Computed values

Task: estimate the r2SCAN result for a single additional P atom in orthorhombic NiSi [Pnma, #62] (kick-out configuration on an Si site) (remark: not checked against measurements; a lower pair with a displaced host atom isn't counted).
Answer: formation energy above that of the most favorable P site, at the Ni-rich extreme where the formation energy of a native defect falls to zero 3.66 eV, formation energy above that of the most favorable P site, at the Si-rich extreme where the formation energy of a native defect falls to zero 1.56 eV and relative formation energy of P (most stable site = 0) at chemical potentials midway between the two limits 2.61 eV